* gas-phase dissociative electron attachment e⁻ + GeCl(OMe) → Ge(OMe)⁻ + Cl: r2SCAN-D4//ωB97X-D3(BJ) (remark: not checked against measurements) thermodynamic threshold (T = 0 K) 3.51 eV
* gas-phase dissociative ionization e⁻ + SbCl2(OMe) → SbCl2⁺ + OCH3 + 2 e⁻: CCSD(T)//ωB97X-D3(BJ) (remark: not checked against measurements) thermodynamic threshold (T = 0 K) 11.50 eV
* the gas-phase dissociative electron attachment e⁻ + MoBr2(CO) → MoBr2⁻ + CO: ωB97M-V//ωB97X-D3(BJ) (remark: not checked against measurements) thermodynamic threshold (T = 0 K) -1.56 eV
* gas-phase dissociative ionization e⁻ + Si(allyl)Me3 → Si(allyl)Me2⁺ + CH3 + 2 e⁻: ωB97M-V//ωB97X-D3(BJ) (remark: not checked against measurements) thermodynamic threshold (T = 0 K) 9.70 eV
* gas-phase DEA reaction GaHI₂ + e⁻ → GaHI + I⁻: r2SCAN-D4//ωB97X-D3(BJ) (remark: not checked against measurements) thermodynamic threshold (T = 0 K) -0.01 eV
* gas-phase dissociative electron attachment e⁻ + Ti(NH2)2(NMe2) → Ti(NH2)2⁻ + NMe2: CCSD(T)//ωB97X-D3(BJ) (remark: not checked against measurements; spin-contaminated) thermodynamic threshold (T = 0 K) 3.33 eV
* gas-phase dissociative electron attachment e⁻ + Mo(CO)3(PMe3) → Mo(CO)3⁻ + PMe3: r2SCAN-D4//ωB97X-D3(BJ) (remark: not checked against measurements) thermodynamic threshold (T = 0 K) 0.44 eV
* electron-impact production of Br⁺ from gaseous SiBr with neutral Si and 2 free electrons in the final state: r2SCAN-D4//ωB97X-D3(BJ) (remark: not checked against measurements) thermodynamic threshold (T = 0 K) 15.65 eV
* gas-phase dissociative electron attachment e⁻ + C6H5I → Ph + I⁻, parent molecule: iodobenzene: B2GP-PLYP-D3(BJ)//ωB97X-D3(BJ) (remark: not checked against measurements) thermodynamic threshold (T = 0 K) -0.01 eV
* gas-phase dissociative electron attachment e⁻ + Te(SiMe3) → Te + SiMe3⁻: PBE0-D3(BJ)//ωB97X-D3(BJ) (remark: not checked against measurements) thermodynamic threshold (T = 0 K) 2.21 eV
* gas-phase DEA reaction SnF₂Cl + e⁻ → SnFCl + F⁻: CCSD(T)//ωB97X-D3(BJ) (remark: not checked against measurements) thermodynamic threshold (T = 0 K) -0.61 eV
* gas-phase electron-impact dissociative ionization IrClBr₃ + e⁻ → Br⁺ + IrClBr₂ + 2e⁻: ωB97M-V//ωB97X-D3(BJ) (remark: not checked against measurements; a ground state's spin is unsure) thermodynamic threshold (T = 0 K) 13.34 eV